DFT results

formula  space group  system  theory  remark  result
Ni₃Fe₂Cu₃  Cmmm  -  WC  doubtful: it includes the strain energy of another functional's geometry  excess enthalpy over a mechanical mixture of Cmmm Ni₃Cu₅ and Cmmm Ni₃Fe₅ 50.17 meV per atom
BaAgSi  P6₃/mmc  (112̄0) surface, film 6.6 angstroms in thickness  DFT-LDA  -  work function Φ 2.74 eV
Mg₂Y₃Au₃Zn  Amm2  -  r²SCAN  -  formation energy from the elements -0.76 eV/atom
MgMnPd6  I4mm  (100) surface, 9.7 Å film  v2-sregTM  -  work function Φ 4.74 eV
BaMgO₂  P3₁21  neutral missing oxygen atom, 36-atom simulation cell, with respect to the elemental phases  mBEEF  doubtful: it includes the strain energy of another functional's geometry  E_form 6.48 eV
cadmium sulfide  R3m  (112̄0) surface, film 8.2 angstroms in thickness  r2SCAN+D3(BJ)  -  surface energy per unit area 0.56 J m-2
ZrS2Br2  -  Sb substituting for S (site 1 of 2) in a sheet, 8.33% Sb  GGA-PBEsol  doubtful  CBM depth below vacuum 5.04 eV
A15 trivanadium silicide  Pm3̄n  lead-for-silicon substitution, 25% Pb substitution  r2SCAN+SOC  -  density of states within about 0.4 eV of the Fermi energy 1.049 states/eV per atom
Ba₂LaRhO₆  Fm3̄m  -  GGA-PBEsol  -  V/N 15.3 A^3/atom
Ba3SrNb2O9  P-3m1  -  HSE  -  calculated largest eigenvalue gap in the neighborhood of the Fermi level 4.455 eV; calculated occupied-unoccupied gap 4.455 eV
Hf4ZrC2N3  C2/m  (100) surface, 4.7 Å film  HSE12  -  density of states within about 0.2 eV of the Fermi energy 0.439 states/eV per atom
TiAu₂Zn₂  Cmcm  (010) surface, film 8.6 angstroms in thickness  r2SCAN+SOC  -  surface energy per unit area 1.19 J m-2
Hg3Zn2Te5  C2  Ag substituting for Hg (site 2 of 2), 1 in 9  HSE  doubtful: it includes the strain energy of another functional's geometry  substitutional energy 0.83 eV
Nb₃WAl₂C₂  P3m1  phosphorus-for-carbon substitution (next to 6 Nb), 1 in every 8 substituted  r²SCAN  -  a-axis length 3.125 Å; c lattice constant 13.77 Å; avg. dopant–NN distance (6 neighbors) 2.324 Å; ΔV_atom/V_atom 2.560 %
Fe₃Co  P4/nmm  -  HSE  -  density of states within about 0.2 eV of the Fermi energy 0.312 states/eV per atom; spin polarisation near the Fermi level -32.24 %; maximum local spin moment 3.126 μ_B
URhGa₅  P4/mmm  -  OFR2  -  density of states within about 0.4 eV of the Fermi energy 0.824 states/eV per atom